formula	space group	system	functional	remark	result
TiPt3Te8	P-3m1	-	rVV10	-	density of states within about 0.4 eV of the Fermi level 0.549 states/eV per atom
Au2Al	Pnma	(001) face, 13.3 Å film	HSE	doubtful: it includes the strain energy of another functional's geometry	surface energy 1.2 J/m²
TiIr2In	I4/mmm	neutral In-on-Ti antisite defect, 32-atom cell, from the pure elements	r²SCAN	-	formation energy 2.3 eV
YPt2Ge	Pnma	substitutional In impurity at the Ge site, 1 in 8	GGA-PBEsol	-	density of states within about 0.4 eV of the Fermi level 0.360 states/eV per atom